DFT results

WZ Al0.86B0.14N(0001) between W-terminated WN(0001) plates with no voltage across them (8 cation monolayers (ML), ordered zigzag-chain arrangement of the rarer cation, NiAs-type WN lattice-matched to the film by strain, one domain) was studied in PBEsol with a finer k-mesh on r2SCAN+rVV10 geometries (remark: the same calculation in HSE06 missed its lab check; the electrode is strained by up to 5.5%; an interface reacted), where its electron Schottky barrier height with polarization pointing away from the interface equals 1.84 eV, its electron injection barrier at the electrode to which the polarization points equals 2.12 eV, its p-type Schottky barrier with polarisation pointing away from the interface equals 2.59 eV and its hole barrier Φh at the interface with positive bound polarization charge equals 2.31 eV.
Within rev-vdW-DF2, the dissociation step *HfH(NH)F → *HfHF + *NH on the (100) facet of HfN terminated by both Hf and N (remark: this method puts whole depositions too far uphill) is found to have a ΔE_rxn (species adsorbed separately) of 1.84 eV.
A C atom (bonded to F, and to 3 Ru of the surface) of intact adsorbed CF on Ru(0001) surface with a monolayer of hydrogen adsorbed at fcc hollow sites (areal coverage of 0.99 per square nanometer) was studied in PBEsol ΔSCF on r2SCAN+rVV10 geometries (remark: its lab check passed, but had no case like this; at best metastable, as a reacted form is lower; a bond of the surface opens), where its binding energy of the C 1s photoemission line (zero at the Fermi level, calibrated using one measured line) equals 285.23 eV.
Within HSE06, Al_Si-B_Si in disilicon dinitride oxide (space group Cmc2_1) (charge 0, spin 1, about C1 symmetry, nucleus: Si with 1 O at 1.62 Å and 3 N at 1.70 to 1.77 Å, 1.77 Å from the atom with the most spin) (remark: the isotropic part lacks core polarization) is found to have an isotropic hyperfine interaction with the ²⁹Si nucleus of 14.5 MHz and a silicon-29 dipolar hyperfine coupling constant (A∥ − A_iso)/2 of 0.11 MHz.
The band of the antisymmetric Si-O stretch of O bonded to two Si (mixed with the Si-O stretch of OH bonded to Si; bend of OH bonded to Si; the lower in wavenumber of 2 such; 2 modes per cell) at the reacting site after the step O-H* + O-Si(nPr)Cl2* → (O)2Si(nPr)Cl* + HCl (earlier: Si(nPr)Cl3 binds at O-H and loses Cl as HCl) on amorphous SiO2 with a surface OH density of 4.1 nm⁻² (1.5 nm² per periodic cell) was studied in rev-vdW-DF2 (remark: such values missed their lab check in r2SCAN+rVV10; one small patch, and a learned potential made the glass; the product may have lower forms), where its intensity-weighted band center in the harmonic approximation equals 921 cm⁻¹.
Within r2SCAN with HSE06 band edges, Er on Ba's site in tetragonal BaTiO3 (space group P4mm) (remark: the perfect host is probably unstable at 0 K; a further charge may be stable; this method missed its lab check) is found to have a most positive stable charge state of 1 e and a lowest charge state that is stable of 0.00 e.
N(CH3)2* → CH3NCH2* + H* on Si/Ti-terminated Ti5Si3(0001) was studied in RPBE//rev-vdW-DF2 (remark: the program warned about an electronic state; the saddle has no imaginary mode on a rigid slab; the saddle is mainly another motion than the bond's breaking), where its activation energy from the adsorbed reactant equals 0.86 eV.
Within r2SCAN-D4//ωB97X-D3(BJ), the gas-phase reaction Al(N(CH3)2)3 + O → Al(CH3NCH2)(N(CH3)2)2 + OH (remark: the same calculation in ωB97M-V missed its lab check on activation energies; the saddle lies below the separated products) is found to have an activation enthalpy at 298 K relative to the separated reactants on the triplet surface of -250.7 kJ/mol.
An O atom (bonded to 3 In and 1 Zn at 2.03 to 2.23 Å) in amorphous phase of In-Ga-Zn-O with 10:1:1 cation stoichiometry (no defects, quench #5) was studied in HSE06 on r2SCAN geometries (remark: such values missed their lab check; a learned potential made the glass; the sign means little, as η is near 1), where its ¹⁷O C_Q equals 2.78 MHz.
Within harmonic transition-state theory on RPBE//rev-vdW-DF2, the reaction Rh(EtCp)(cod)* + O* → Rh(cyclo[CH2CH2CHCHCH2CHCHCH])(EtCp)* + OH* on Rh(211) precovered with 7.9 O per nm² (1.78 nm² cell, cod: 1,5-cyclooctadiene) (remark: the layer rearranges into a higher form than its reference, and a lower one may exist; may be too fast, as any rise to the separated fragments isn't counted) is found to have a base-10 logarithm of the per-site forward rate constant in s⁻¹ at 200 °C and unit coverages of -13.8, a base-10 logarithm of the per-site forward rate constant in s⁻¹ at 300 °C and unit coverages of -9.3 and a base-10 logarithm of the per-site forward rate constant in s⁻¹ at 400 °C and unit coverages of -6.1.
Be_Si-P_Si in 4H-silicon carbide (space group P6_3mc) (4H polytype, charge 0, C1 symmetry, local vibrational mode: the highest of 3, mostly of atoms other than the defect's P and Be, in a phonon gap) was studied in HSE06 at r2SCAN's lattice (remark: its lab check passed, but had no case like this), where its mode frequency (harmonic) equals 725 cm⁻¹.
Within HSE06-D3(BJ) on r2SCAN+rVV10 geometries, a bilayer of WSiGeN4 (N-Si-N-W-N-Ge-N from the bottom) on MoSi2N4 sliding from AbBcBbA BcCaCcB to AbBcBbA CaAbAaC stacking (atomic planes listed from the bottom, A/B/C for anions, layers strained to share one in-plane unit cell) (remark: not checked against measurements) is found to have a Δ(V_vac,top − V_vac,bottom) of -284.3 mV and a switchable P_2D (half the absolute change in vertical dipole per area) of 1.259 pC/m.